GeSi6C7 in R3m, No. 160 | DFT-r2SCAN | hole effective mass (harmonic mean over directions): 0.593 m_0
ZnTeO4 in P2/c | r2SCAN+D3(BJ)-ATM | calculated E_gap: 1.51 eV
NbCaBa2S6 in C2/m, No. 12 | DFT-r2SCAN | average volume per atom: 25.9 A^3/atom
Ta2Pt in I4/mmm | DFT-PBEsol | ΔEf: -0.43 eV atom⁻¹
HfO in P-62m | MS2 | calculated E_gap: 0.00 eV
inverse perovskite InLa3O | DFT-PBEsol | B0: 73 GPa
LiAgSrGe2 in I-4m2, No. 119 | AM05 (remark: doubtful: it includes the strain energy of another functional's geometry) | ΔEf: -0.43 eV atom⁻¹
PdK2S2 in Cmc2_1, No. 36 | SevenNet-l3i5 (machine-learned potential) (remark: without LO-TO splitting) | highest-frequency Γ mode without LO–TO splitting: 296 cm-1
NbCa2N3 in C2/c, No. 15 | DFT-PBEsol (remark: without LO-TO splitting) | highest-frequency Γ mode without LO–TO splitting: 747 cm-1
Fe3VZr2 in R-3m, No. 166, at p = 4 GPa | optB88-vdW+SOC (remark: doubtful) | electronic density of states near the Fermi level (within about 0.2 eV): 1.163 states/eV per atom | highest spin magnetic moment among all atomic sites: 1.284 μ_B | maximum on-site orbital magnetic moment (absolute value): 0.050 μ_B
tribarium diantimonide (Ba3Sb2) in P-3m1, No. 164 | v2-sregTM | calculated lowest direct band-gap energy E_dir: 0.701 eV
BiSc2LiO6 in R3, No. 146 | r2SCAN+D3(BJ) (remark: doubtful) | hole effective mass (harmonic mean over directions): 5.985 m_0